According to r²SCAN+rVV10, the band of the Si-O stretch of OH bonded to Ga and Si (one mode per cell) at the reacting site after the step O-SiMe3* + GaMe3 → O-GaMe2* + SiMe4 (earlier: SiMe3(NMe2) binds at O-H and loses NMe2 as HNMe2) on alpha-cristobalite SiO2 (101) surface carrying 4.9 × 10¹⁴ single silanols/cm² (1.6 nm² cell) (remark: such values missed their lab check in r2SCAN+rVV10; the product may have lower forms) has a harmonic wavenumber of 861 cm-1 and a harmonic wavenumber with D in place of H of 861 cm-1.